Calculated properties

Crystal & Space group & Case & Theory & Remark & Result \\
\hline
NiIr7 & Fm-3m & - & optB86b-vdW & - & volume 14 Å³ per atom \\
RhIn2 & Fm-3m, cubic & - & r2SCAN-L & - & volume 22 Å³ per atom \\
Sr4PBiO & I4mm, tetragonal & - & DFT (PBEsol) & - & volume 29 Å³ per atom \\
Cu5InP & P4/mmm & - & r2SCAN+rVV10 & - & formation energy 0.0 eV per atom \\
TiTaCr4 & F-43m, cubic & - & PBEsol+DMFT & - & largest lasting moment of a d shell in the paramagnet 0.136 μB; largest instantaneous moment of a d shell 1.976 μB; mass enhancement of the quasiparticles 1.218 \\
W3Nb & Pmm2 & - & r2SCAN meta-GGA & - & volume 17 Å³ per atom \\
ordered Ga0.5Al0.5P & P-4m2, tetragonal & - & r2SCAN meta-GGA & - & lowest optical phonon at the zone centre (negative if imaginary) 101.5 cm⁻¹; mean lattice thermal conductivity at 300 K 47.59 W/(m K); lattice thermal conductivity across the c axis at 300 K 53.62 W/(m K); lattice thermal conductivity along the c axis at 300 K 35.52 W/(m K); mean lattice thermal conductivity at 300 K with a single isotope of each element 49.03 W/(m K) \\
La2CaAl & P4/mmm, tetragonal & - & DFT (PBEsol) & doubtful: it relaxed to a cell whose proportions differ from the given one's by over 8% & lowest optical phonon at the zone centre (negative if imaginary) 63.82 cm⁻¹ \\
Si3GeS4Se4 & Imm2 & - & M05 & - & calculated band gap 3.4 eV \\
KSrIrH6 & F-43m, cubic & - & SevenNet-l3i5 (machine-learned potential) & - & longitudinal speed of sound in a polycrystal 3.611 km/s; transverse speed of sound in a polycrystal 1.692 km/s; elastic Debye temperature 241.2 K \\
Sc4Pd3PtBi4 & P-43m & - & PET-OMat-S (machine-learned potential) & - & shear modulus (Hill average) 39.73 GPa; Young's modulus (Hill average) 103.1 GPa; elastic constant C11 126.2 GPa; elastic constant C12 64.33 GPa; elastic constant C44 46.98 GPa; Poisson's ratio (Hill average) 0.298 \\
BaCuGe2 & R-3m, rhombohedral & cell parameters taken from BaPdGe2 & WC & - & mean Fermi velocity 5.718 10⁵ m/s \\
Nb6RuSn & Pm-3, cubic & - & optB88-vdW & - & volume 18 Å³ per atom \\
CdSiF6 & R-3, rhombohedral & under biaxial strain of +2% in the (10-10) plane & SevenNet-0 (machine-learned potential) & - & volume 14 Å³ per atom \\
La4P3Se & I4/mmm, tetragonal & cell parameters taken from Y4P3Se & LAK & - & calculated band gap 0.0 eV \\
ZnCdHgSe2Te & Cm, monoclinic & - & HSE06 hybrid DFT & - & formation energy -0.6 eV per atom \\